First-principles data

Pt2Al in I4/mmm, #139
functional: MS0
cell volume per atom: 14 Å³/atom

BaRuRhP2 in I-4m2
functional: TPSS
cell volume per atom: 20 Å³/atom

HfV3Ga2C2 in P3m1, #156
functional: DFT (r2SCAN)
cell volume per atom: 13 Å³/atom

HfS2 (hafnium disulfide) in R-3m, #166, -0.5% uniaxial deformation along [0001]
functional: SevenNet-l3i5+D3(BJ) (machine-learned potential)
cell volume per atom: 22 Å³/atom

Au5Cu in P-3m1, #164
functional: r²SCAN+SOC
cell volume per atom: 17 Å³/atom

LiLaTe2 in R-3m
functional: SCAN+rVV10
cell volume per atom: 31 Å³/atom

CaMg6Sc in P-6m2, #187
functional: DFT-PBEsol
cell volume per atom: 24 Å³/atom

TaTi2AlB in P4/mmm, #123
functional: r²SCAN+SOC
cell volume per atom: 16 Å³/atom

ScAsO4 (scandium arsenate) in Cmmm, #65
functional: LAK
cell volume per atom: 11 Å³/atom

FrCs3At4 in Im-3m
functional: DFT (r2SCAN)
cell volume per atom: 53 Å³/atom

GaSb (gallium antimonide) in R-3m, #166
functional: DFT (LDA)
cell volume per atom: 28 Å³/atom

NaPtPS4 in I4/mcm, at 1 GPa
functional: DFT-PBEsol
cell volume per atom: 22 Å³/atom